Computed values

DFT (PBEsol) gives GaNi$_5$P (P4/mmm) ((100)-plane biaxial strain: +1.6%) a density of states within about 0.2 eV of the Fermi level of 0.188 states/eV per atom, an energy relative to the unstrained cell of 5.276 meV/atom and a mean in-plane stress, positive in tension of 4.559 GPa.
TM gives Sc3Sn (Pm-3m) a density of states within about 0.2 eV of the Fermi level of 2.015 states/eV per atom and a mean Fermi velocity of 1.955 10⁵ m/s.
hybrid DFT (HSE06) predicts that Pd2HfGe2 (I4/mmm) has a density of states within about 0.2 eV of the Fermi level of 0.353 states/eV per atom.
rSCAN gives Sc3O (P6322) (+0.5% biaxial strain in the (0001) plane) a density of states within about 0.2 eV of the Fermi level of 1.266 states/eV per atom.
r²SCAN+rVV10 gives SnPAs$_2$ (R3m) a density of states within about 0.2 eV of the Fermi level of 0.339 states/eV per atom, a mean Fermi velocity of 6.504 10⁵ m/s, a shear modulus (Hill average) of 14.28 GPa, a Young's modulus (Hill average) of 37.79 GPa, an elastic constant C11 of 92.67 GPa and an elastic constant C12 of 32.98 GPa.
DFT (PBEsol) predicts that Co2Al2Sn (P-3m1) has a density of states within about 0.2 eV of the Fermi level of 0.687 states/eV per atom.
DFT (r2SCAN) gives delta-Al$_3$Pd$_2$ a density of states within about 0.2 eV of the Fermi level of 0.213 states/eV per atom, a shear modulus (Hill average) of 71.89 GPa, a Young's modulus (Hill average) of 184.4 GPa, an elastic constant C11 of 229.7 GPa, an elastic constant C12 of 94.70 GPa and an elastic constant C13 of 87.39 GPa.
DFT (r2SCAN) gives ScWMo4 (C2/m) (-1% uniaxial strain along [001]) a density of states within about 0.2 eV of the Fermi level of 0.620 states/eV per atom, an energy relative to the unstrained cell of 1.719 meV/atom and a uniaxial stress, positive in tension of -3.280 GPa.